DFT results

tetragonal V₂BiDyO₈ in #119 by PBEsol+U (remark: doubtful: it includes the strain energy of another functional's geometry) -> excess enthalpy over a mechanical mixture of I41/amd DyVO₄ and I41/amd BiVO₄ 4.155 meV atom⁻¹